YMnTeO6 [C2/c]; r2SCAN+U; average volume per atom 12.4 Å³ per atom
In1 Mn2 Pd4 Sb1(01-18) [R-3m]; r2SCAN; specific surface energy 1.05 J/m^2